Relaxed structures from a DFT study of In(EtCp) adsorbed on α-cristobalite SiO2(101) with 4.9 single silanols per nm²

They can include metastable forms and reference structures, such as a clean host or a free molecule. Learned potentials proposed many of the starting structures, and made any amorphous part.

A slab (C7H25InO64Si32), relaxed in r2SCAN+rVV10 with the first 40 atoms held:
129
Lattice="12.8567 0 0 -2.0524 12.6918 0 0 0 29" pbc="T T F"
H 7.08 2.814 5
H 3.353 5.987 5
H -0.375 9.16 5
H 8.755 12.333 5
H 1.73 0.184 5.474
H 10.859 3.357 5.474
H 7.132 6.53 5.474
H 3.405 9.703 5.474
O 5.86 1.102 6.332
O 2.133 4.275 6.332
O 11.262 7.448 6.332
O 7.535 10.621 6.332
Si 6.589 2.542 6.355
Si 2.862 5.715 6.355
Si -0.866 8.888 6.355
Si 8.264 12.061 6.355
Si 2.254 0.294 6.843
O 9.267 0.518 6.773
Si 11.383 3.467 6.843
O 5.539 3.691 6.773
Si 7.656 6.64 6.843
O 1.812 6.864 6.773
Si 3.929 9.813 6.843
O 10.941 10.037 6.773
O 0 2.816 6.898
O 9.129 5.989 6.898
O 5.402 9.162 6.898
O 1.675 12.335 6.898
Si 5.232 0.017 7.345
O 2.383 1.84 7.29
Si 1.505 3.19 7.345
O 11.512 5.013 7.29
Si 10.634 6.363 7.345
O 7.785 8.186 7.29
Si 6.907 9.536 7.345
O 4.058 11.358 7.29
O 7.806 2.577 7.414
O 4.078 5.75 7.414
O 0.351 8.923 7.414
O 9.48 12.096 7.414
Si 1.649 8.067 7.844
Si 9.104 1.719 7.856
O 10.408 2.673 7.865
Si 5.375 4.893 7.853
O 6.681 5.844 7.865
O 2.955 9.017 7.865
Si 10.781 11.237 7.853
O -0.774 12.194 7.863
O 5.27 0.663 8.821
O 1.51 3.824 8.83
O 10.672 6.979 8.834
O 6.945 10.155 8.834
O 1.428 7.497 9.336
O 8.901 1.156 9.358
O 5.154 4.342 9.356
O 10.606 10.657 9.352
O 1.795 11.644 10.204
Si 4.607 0.381 10.258
O 0.081 2.159 10.271
Si 0.863 3.576 10.285
O 9.2 5.342 10.284
Si 10.018 6.741 10.284
O 5.559 8.46 10.289
Si 6.307 9.894 10.287
O 3.563 1.558 10.611
O 9.02 7.97 10.601
O 5.266 11.086 10.612
O -0.146 4.781 10.652
Si 1.959 7.689 10.849
Si 9.385 1.338 10.896
Si 5.657 4.495 10.887
Si -1.755 10.866 10.882
O 7.131 3.87 11.047
O 3.426 7.038 10.999
O 10.858 0.718 11.099
O -0.278 10.259 11.114
O 9.489 2.895 11.316
O 2.107 9.245 11.257
O -1.658 12.431 11.258
O 5.765 0.392 11.388
Si 12.396 1.105 11.385
O 2.05 3.578 11.387
Si 8.658 4.277 11.386
O 5.769 6.042 11.353
O 11.169 6.735 11.419
Si 4.943 7.432 11.38
O 7.468 9.932 11.414
Si 1.27 10.622 11.354
Si 3.35 2.69 11.749
Si 5.031 12.217 11.749
O 8.348 0.526 11.84
O 4.634 3.669 11.831
Si -0.337 5.921 11.794
O 0.921 6.933 11.824
Si 8.802 9.08 11.762
O 10.073 10.071 11.842
O 5.11 8.208 12.808
O 1.496 11.322 12.812
O 12.535 1.748 12.867
O 8.87 4.881 12.879
H 8.795 5.832 13.017
H 2.408 11.306 13.137
H 0.57 1.903 13.199
O 3.023 1.988 13.181
H 2.603 5.325 13.17
O 8.603 8.306 13.181
H 4.997 10.568 13.247
O 4.684 11.477 13.162
H 3.285 1.066 13.287
O -0.421 5.29 13.281
H 11.73 4.66 13.453
H 4.627 7.834 13.566
H 7.716 8.327 13.553
C 3.109 5.825 13.98
H 1.854 7.643 14.278
H 4.836 4.484 14.414
C 4.28 5.382 14.646
C 2.715 7.056 14.563
H 7.227 6.454 14.824
C 4.62 6.331 15.644
C 3.65 7.367 15.588
H 6.81 8.017 15.553
C 7.035 6.969 15.767
H 3.632 8.244 16.221
In 2.287 5.216 16.337
H 7.948 6.937 16.364
C 5.855 6.313 16.489
H 6.118 5.281 16.74
H 5.671 6.831 17.434

A slab (C7H25InO64Si32), relaxed in r2SCAN+rVV10 with the first 40 atoms held:
129
Lattice="12.8567 0 0 -2.0524 12.6918 0 0 0 29" pbc="T T F"
H 7.08 2.814 5
H 3.353 5.987 5
H -0.375 9.16 5
H 8.755 12.333 5
H 1.73 0.184 5.474
H 10.859 3.357 5.474
H 7.132 6.53 5.474
H 3.405 9.703 5.474
O 5.86 1.102 6.332
O 2.133 4.275 6.332
O 11.262 7.448 6.332
O 7.535 10.621 6.332
Si 6.589 2.542 6.355
Si 2.862 5.715 6.355
Si -0.866 8.888 6.355
Si 8.264 12.061 6.355
Si 2.254 0.294 6.843
O 9.267 0.518 6.773
Si 11.383 3.467 6.843
O 5.539 3.691 6.773
Si 7.656 6.64 6.843
O 1.812 6.864 6.773
Si 3.929 9.813 6.843
O 10.941 10.037 6.773
O 0 2.816 6.898
O 9.129 5.989 6.898
O 5.402 9.162 6.898
O 1.675 12.335 6.898
Si 5.232 0.017 7.345
O 2.383 1.84 7.29
Si 1.505 3.19 7.345
O 11.512 5.013 7.29
Si 10.634 6.363 7.345
O 7.785 8.186 7.29
Si 6.907 9.536 7.345
O 4.058 11.358 7.29
O 7.806 2.577 7.414
O 4.078 5.75 7.414
O 0.351 8.923 7.414
O 9.48 12.096 7.414
Si 1.649 8.067 7.844
Si 9.104 1.719 7.856
O 10.408 2.673 7.865
Si 5.375 4.893 7.854
O 6.681 5.844 7.865
O 2.955 9.017 7.865
Si 10.781 11.237 7.853
O -0.774 12.194 7.863
O 5.269 0.664 8.821
O 1.51 3.824 8.83
O 10.671 6.98 8.833
O 6.945 10.156 8.833
O 1.427 7.497 9.335
O 8.901 1.157 9.358
O 5.155 4.344 9.357
O 10.605 10.657 9.351
O 1.793 11.648 10.205
Si 4.607 0.383 10.258
O 0.081 2.16 10.273
Si 0.862 3.578 10.286
O 9.198 5.343 10.283
Si 10.017 6.743 10.283
O 5.557 8.462 10.287
Si 6.306 9.896 10.286
O 3.565 1.562 10.611
O 9.018 7.972 10.6
O 5.266 11.088 10.611
O -0.146 4.783 10.652
Si 1.958 7.69 10.848
Si 9.385 1.339 10.896
Si 5.656 4.499 10.889
Si -1.756 10.867 10.881
O 3.425 7.04 10.998
O 10.858 0.719 11.099
O 7.13 3.873 11.052
O -0.279 10.259 11.114
O 9.488 2.897 11.315
O 2.106 9.247 11.255
O -1.658 12.431 11.256
O 5.765 0.393 11.388
Si 12.396 1.105 11.385
O 2.049 3.581 11.387
Si 8.658 4.278 11.386
O 5.769 6.046 11.354
O 11.167 6.737 11.418
Si 4.942 7.435 11.379
O 7.467 9.934 11.413
Si 1.269 10.624 11.354
Si 5.03 12.218 11.748
O 8.347 0.527 11.84
Si 3.35 2.694 11.75
O 4.633 3.674 11.834
Si -0.34 5.924 11.793
O 0.92 6.935 11.823
Si 8.801 9.081 11.761
O 10.072 10.072 11.842
O 5.108 8.215 12.806
O 1.495 11.322 12.813
O 12.534 1.746 12.869
O 8.876 4.883 12.879
H 8.789 5.833 13.017
H 2.406 11.305 13.137
H 0.569 1.906 13.2
O 3.022 1.991 13.182
H 2.6 5.335 13.173
O 8.601 8.306 13.179
H 4.996 10.567 13.244
O 4.684 11.477 13.161
H 3.285 1.069 13.288
O -0.425 5.295 13.282
H 11.713 4.68 13.458
H 4.625 7.843 13.564
H 7.715 8.332 13.554
C 3.096 5.847 13.982
H 1.826 7.658 14.256
H 4.83 4.523 14.44
C 2.689 7.079 14.552
C 4.266 5.418 14.66
H 7.21 6.493 14.853
C 3.615 7.407 15.58
H 6.781 8.069 15.551
C 4.593 6.379 15.652
C 7.006 7.024 15.786
H 3.585 8.289 16.205
In 2.262 5.252 16.338
H 7.913 7.005 16.393
C 5.821 6.377 16.507
H 6.084 5.351 16.776
H 5.627 6.91 17.442
